{"compound": "rhombohedral Ni₃IrSc₂", "space_group": "R3̄m", "method": "PET-OMat-S (machine-learned potential)", "volume per atom [Å³/atom]": 14}
{"compound": "trigonal ordered AlP₀.₇₅As₀.₂₅", "space_group": "P3m1", "method": "PBEsol", "lowest zone-center optical phonon frequency (negative if imaginary) [cm⁻¹]": 65.74, "orientationally averaged electronic relative permittivity ε_r,∞": 8.688, "long-wavelength index of refraction (isotropic average)": 2.947}